crystal, space group, system, functional, remark, result
Ir2TaMg, P4/mmm, "neutral vacancy on the Ir sublattice, 32-atom supercell, referenced to the pure elements", MACE-MPA-0 (machine-learned potential), -, E_form 2.17 eV
(010)-oriented Sn2Al2La3 surface, Immm, film 4.6 angstroms in thickness, PET-OMAD-S (machine-learned potential), -, surface energy 0.85 J/m²
InAgTe4, P-1, -, r²SCAN, -, K0 28 GPa
ZrLi2Na2O4, C2/m, -, WC, -, computed largest gap near EF 3.588 eV; computed occupied-unoccupied gap 3.588 eV
HfZr3Zn2In5, Pm, -, GGA-PBEsol, -, "density of states N(E) averaged over approximately EF ± 0.4 eV 0.466 states/eV per atom; Hill-averaged shear modulus GH 58.69 GPa; modulus of elasticity (Hill average) 147.6 GPa; highest Γ-point phonon frequency of the simulation cell 222.3 1/cm; energy of mixing ΔE_mix (reference states: Zr4Zn2In5 and Hf4Zn2In5, both in space group P2/m) -2.470 meV/atom; Poisson's ratio from the Hill-averaged bulk and shear moduli 0.257"
WTi2, I4/mmm, -, EAM (force field), -, volume per atom 17.0 Å³/atom
(110)-oriented CsHSe surface, P2_1/m, film 10.8 angstroms in thickness, N12-SX, doubtful: it includes the strain energy of another functional's geometry, surface energy 0.07 J/m²
CrLiBr4, -, "neutral vacancy on the Cr sublattice in a sheet, 36-atom supercell, referenced to the pure elements", r2SCAN+rVV10, doubtful: it includes the strain energy of another functional's geometry, E_form 6.22 eV
Au2Ag6Sb, Immm, "(010) surface, 17.4 Å film", r2SCAN+rVV10, -, surface energy 1.20 J/m²
Mn2PbBr6, -, isolated sheet, r2SCAN+rVV10, -, maximum atom-resolved spin moment 4.622 Bohr magnetons
Al5Rh2, P6_3/mmc, "Mg dopant on an Al site (next to 8 Al and 4 Rh), 1 in every 20 substituted", HSE06, -, density of states N(E) averaged over approximately EF ± 0.4 eV 0.186 states/eV per atom
RhCu4Ag4, I4/mmm, -, r2SCAN+SOC, -, density of states N(E) averaged over approximately EF ± 0.4 eV 0.420 states/eV per atom